Au4MgTi, (010) surface slab, film thickness ca. 9 Å, Miller indices {001} in the underlying tetragonal lattice, Cu substitution at the outermost Au positions | r²SCAN | near-Fermi-level density of states (DOS, window half-width ≈ 0.2 eV) 0.504 states/eV per atom | spin polarization near the Fermi level 49.28 % | largest on-site spin moment 0.890 Bohr magnetons
BaPt3 [R-3m, #166], (11-20) facet, slab thickness = 9.1 Å | r²SCAN | mean nearest-neighbour distance 2.712 Å | film thickness t from the outermost nuclear positions 6.768 Å | separation of the closest pair of atoms 2.607 Å
As3Cd2CsMg2 [P4mm, #99], neutral vacancy on the Cs sublattice, 32-site supercell | HSE | computed largest energy gap near the Fermi level 1.648 eV | computed HOMO-LUMO gap 0.000 eV
ordered Mg0.375Zn0.625O [Fmm2, #42] | TASK | computed largest energy gap near the Fermi level 3.015 eV | computed HOMO-LUMO gap 3.015 eV
HfTi2GeO8 [Pm] | r²SCAN | unit-cell parameter a 5.993 Å | lattice parameter b 3.782 Å | unit-cell edge length c 9.031 Å
AgCu [P4/mmm, #123] | r2SCAN+D4 | near-Fermi-level density of states (DOS, window half-width ≈ 0.2 eV) 0.270 states/eV per atom
CoNi2V3 [P4/mmm, #123], (110) facet, slab thickness = 5.3 Å | HSE | computed band gap Eg 0.00 eV
CdHgMgTe3 [Cm, #8], Cu substituting for Hg, site fraction 1/6 | TASK | computed largest energy gap near the Fermi level 1.655 eV | computed HOMO-LUMO gap 0.000 eV